1. CsCl-type MgY: r²SCAN (remark: without LO-TO splitting) top optical phonon 230 cm-1
2. Nb3AsP2 [Cm], Cm order with 25% unlike pairs: LDA density of states within about 0.4 eV of the Fermi level 0.292 states/eV per atom
3. orthorhombic Ir3CuAl12 [Pmm2, orthorhombic]: r²SCAN energy of formation -0.54 eV/atom
4. monoclinic Ga5AlN6 [Cm, monoclinic], under biaxial strain of +1.6% in the (010) plane: HSE06@PBE computed band gap 3.07 eV
5. Ni2In-type FeNiGe, under biaxial strain of +1.6% in the (11-20) plane: PBE strain normal to the (11-20) plane -2.045 %
6. tetragonal NaLiGa2Te4 [P-421m, tetragonal]: MS2 (remark: doubtful: it includes the strain energy of another functional's geometry) energy of formation -0.49 eV/atom
7. orthorhombic NbW [Cmmm, orthorhombic]: r²SCAN density of states within about 0.2 eV of the Fermi level 0.644 states/eV per atom, mean Fermi velocity 7.266 10⁵ m/s, shear modulus (Hill average) 72.11 GPa, Young's modulus (Hill average) 196.9 GPa
8. TaW [Pm-3m]: r²SCAN density of states within about 0.2 eV of the Fermi level 0.724 states/eV per atom, mean Fermi velocity 6.812 10⁵ m/s